Calculated properties

Calculations on BeCu2SnS4 (I-42m) with r2SCAN yield an atomic volume of 18 A^3/atom.

Calculations on RbReO4 (I41/a) (+3% biaxial strain in the (100) plane) with PET-MAD-S 1.6 (machine-learned potential) yield an atomic volume of 19 A^3/atom.